Computed values

ScHfSb (P4/nmm), W substituting for Sc, 1 in 8 by vdW-DF2 → substitution energy E_sub 2.56 eV
Ti3Au3Zn3AlGa2 (#2) by r2SCAN → density of states within about 0.4 eV of the Fermi energy 0.548 states/eV per atom, Hill-averaged shear modulus GH 61.70 GPa, polycrystalline Young's modulus (Hill) 160.3 GPa, mixing energy relative to TiAuZnGa and TiAuZnAl in the Pmmm structure 0.140 meV/atom, Poisson's ratio from the Hill-averaged bulk and shear moduli 0.299, polycrystalline longitudinal sound velocity 4.705 km s⁻¹